DFT results

Compound  Case  Method  Remark  Result
clean (0001) surface of cobalt  surface Co atom (bonded to 9 Co, and to Cl and Mo of the adsorbate; 0.2 Å above the adsorbate-free surface's top heavy atom) beside the adsorbed product of the step MoO2Cl2 → MoOCl2* + O*, adsorbed at a surface density of 1.19 × 10¹⁴ per cm²  PBEsol ΔSCF on r2SCAN+rVV10 geometries  its lab check passed, but had no case like this; the product may have lower forms; about the mean of a spin-split line  EB(Co 2p3/2) − EB(substrate Co 2p3/2) -0.14 eV
bare CoSi2(111), ending in a Si-Co-Si trilayer  surface Co atom (bonded to 7 Si, and to Al of the adsorbate; 0.6 Å below the adsorbate-free surface's top heavy atom) beside reacted AlMe2(OiPr) (split into C4H10AlO (on Co and Si) and CH3 (on Si)), coverage 0.91 per nm²  r2SCAN ΔSCF on r2SCAN+rVV10 geometries  its lab check passed, but had no case like this; other products may be lower  EB(Co 2p3/2) − EB(substrate Co 2p3/2) -0.02 eV; initial-state part of BE(Co 2p3/2) − BE(substrate Co 2p3/2) 0.05 eV; screening component of the substrate-referenced cobalt 2p3/2 binding-energy shift -0.07 eV